First-principles data

Q: What does B3LYP give for ordered Rb0.5K0.5NbO3 (#123) (+1.6% [001] uniaxial strain)?
A: The calculated band gap is 3.10 eV.